Calculated properties

A surface Hf atom (bonded to 6 O, and to Cl of the adsorbate; 0.6 Å below the adsorbate-free surface's top heavy atom) beside intact adsorbed MoO2Cl2 on bare monoclinic HfO2(001) (coverage 0.95 per nm²) was studied in HSE06 ΔSCF on r2SCAN+rVV10 geometries (remark: its lab check passed, but had no case like this; the surface is metastable, as it has a lower form; partly dissociated, with a bond stretched by over 18%; at best metastable, as a reacted form is lower; a bond of the surface opens; less sure for a transition metal in a compound), where its Hf 4f7/2 BE shift from the substrate signal equals 0.08 eV.